First-principles data

With GGA-PBE, we obtain for RbLiNb2O6 (R3, rhombohedral) a hole eff. mass (directional harmonic avg.) of 2.992 mₑ.
With r2SCAN+rVV10, we obtain for Ba2TiZrO6 (P4/mmm) an effective mass of electrons of 0.67 mₑ.
With HSE06 hybrid DFT, we obtain for InAl2As3 (P3m1, trigonal) a computed direct band gap of 1.688 eV.
Calculations on cubic BaTiO3 (Pm-3m) (+1.2% biaxial strain in the (001) plane) with HSE06 hybrid DFT yield a computed direct band gap of 3.092 eV. Experiment gives unstrained BaTiO3 (Pm-3m) a band gap of 3.41 eV (thermal gap from high-temperature equilibrium conductivity (above 600 C), conductivity minimum vs PO2).
Calculations on CuCd2ZnO4 (P3m1, trigonal) with r2SCAN meta-GGA yield a magnetic moment of 0.12 Bohr magnetons per atom.
Calculations on In2Ga2As3Sb (R3m, rhombohedral) (uniaxial strain ε = +1.5% along [0001]) with WC yield a strain-induced change in total energy of 1.827 meV/atom and a stress along the uniaxial loading direction (positive for tension) of 1.428 GPa.
With GGA-PBEsol, we obtain for In2AlAs2Sb (P3m1, trigonal) (under biaxial strain of -1.6% in the (0001) plane) a strain-induced change in total energy of 5.170 meV/atom and a mean in-plane stress σ∥ (positive = tensile) of -1.835 GPa.
With rSCAN, we obtain for SnSi2CGe2 (P3m1, trigonal) (remark: doubtful) a DOS within ~0.4 eV of EF of 0.092 states/eV per atom.
With GGA-PBEsol, we obtain for CoPtNi (P3m1, trigonal) ([11-20] axis strained by +1.5%, remaining dimensions unchanged) an average distance from each atom to its closest neighbor of 2.487 angstrom, a minimum first-shell coordination distance d_min of Ni of 2.416 angstrom and a distance from Ni to its farthest first-shell neighbor of 2.660 angstrom.
Calculations on NbSn2Se6 (C2/m, monoclinic) with r2SCAN+rVV10 yield a DOS within ~0.2 eV of EF of 0.232 states/eV per atom.
Calculations on Mo2RhPt (Pmm2) (-0.8% biaxial strain in the (100) plane) with MACE-MPA-0 (machine-learned potential) yield an average volume per atom of 14.9 Å³/atom.
Calculations on HfZrSi2O8 (Pmm2, orthorhombic) (P = 7.5 GPa) with HSE03 yield a computed direct band gap of 3.858 eV.
With r2SCAN meta-GGA, we obtain for BaPb3 (R-3m, rhombohedral) (under +2.25% shear between [0001] and [11-20]) a DOS within ~0.4 eV of EF of 0.479 states/eV per atom, a strain-induced change in total energy of 1.011 meV/atom and a stress in shear of 0.419 GPa.
Calculations on β-Ga2O3 (C2/m, monoclinic) ([010] axis strained by +3%, remaining dimensions unchanged) with PET-OMAD-S (machine-learned potential) yield a strain-induced change in total energy of 9.162 meV/atom and a stress along the uniaxial loading direction (positive for tension) of 8.890 GPa.
With r2SCAN meta-GGA, we obtain for CoAg (R-3m, rhombohedral) a magnetic moment of 0.92 Bohr magnetons per atom.
With LDA+SOC, we obtain for WMoTe4 (P-6m2) a compression modulus of 45 GPa.
With PET-OMat-S (machine-learned potential), we obtain for a two-dimensional crystal of Re2S2SeTe a ΔEf of -0.19 eV atom⁻¹.
With vdW-DF2, we obtain for MnNiH4 (P4/mmm, tetragonal) (remark: doubtful: a reported test of magnetic order or of stability may not show what is said of it) a near-EF spin polarization of -58.17 % and a largest single-site spin moment (m_max) of 2.955 μB.
Calculations on Ti2N2O (Cmc2_1, orthorhombic) with DFT-LDA (remark: doubtful: it includes the strain energy of another functional's geometry) yield a ΔEf of -2.12 eV atom⁻¹.
Calculations on In3AlGa2N6 (P31m, trigonal) with B3LYP yield a computed direct band gap of 2.134 eV.
With r2SCAN meta-GGA, we obtain for Ta4VC5 (C2/m, monoclinic) a minimum first-shell coordination distance d_min of V of 2.188 angstrom and a distance from V to its farthest first-shell neighbor of 2.199 angstrom.
Calculations on TlGaPAs (I-4m2) with GGA-PBEsol yield an average volume per atom of 24.8 Å³/atom.
With PET-OMat-S (machine-learned potential), we obtain for Hg3Zn2S3Se2 (Cm, monoclinic) a compression modulus of 52 GPa.
With GGA-PBEsol, we obtain for ScCrH2 (Pmmm, orthorhombic) a cell parameter a of 2.972 angstrom, a b of 3.182 angstrom, a lattice parameter c of 4.233 angstrom, a crystallographic density Dx of 4.105 g/cc, an average distance from each atom to its closest neighbor of 1.813 angstrom and a minimum first-shell coordination distance d_min of H of 1.757 angstrom.
With r2SCAN meta-GGA, we obtain for Ba2PtAuAs2 (P-6m2, hexagonal) (under biaxial strain of +1.5% in the (11-20) plane) an average volume per atom of 27.3 Å³/atom.
Calculations on SrAl2TiO6 (P4/mmm) with GGA-PBEsol yield an effective mass of electrons of 0.88 mₑ.
Calculations on ordered Sc0.5In0.5N (R-3m, rhombohedral) (+3% (11-20) biaxial strain, out-of-plane dimension fixed) with PET-OMat-S (machine-learned potential) (remark: without LO-TO splitting) yield an ω_max(Γ) of 515 cm⁻¹.
With GGA-PBE, we obtain for In4AlN3As2 (R3m, rhombohedral) (remark: doubtful) a DOS within ~0.2 eV of EF of 0.175 states/eV per atom.
Calculations on Sc2MgO4 (R3m, rhombohedral) (P = 2.5 GPa) with SevenNet-l3i5 (machine-learned potential) yield an average volume per atom of 12.3 Å³/atom.
Calculations on CoNi3Al8 (P4/mmm, tetragonal) with r2SCAN meta-GGA (remark: doubtful: it includes the strain energy of another functional's geometry) yield a ΔEf of -0.40 eV atom⁻¹.
With r2SCAN meta-GGA, we obtain for Cs2ZrBr3I3 (R3m) (+2% biaxial strain in the (0001) plane) (remark: doubtful) an effective mass of electrons of 1.64 mₑ.
Calculations on CrPb (P6_3/mmc, hexagonal) with GGA-PBE (remark: not the ground state) yield a DOS within ~0.2 eV of EF of 0.812 states/eV per atom, a near-EF spin polarization of -12.72 % and a largest single-site spin moment (m_max) of 3.357 μB.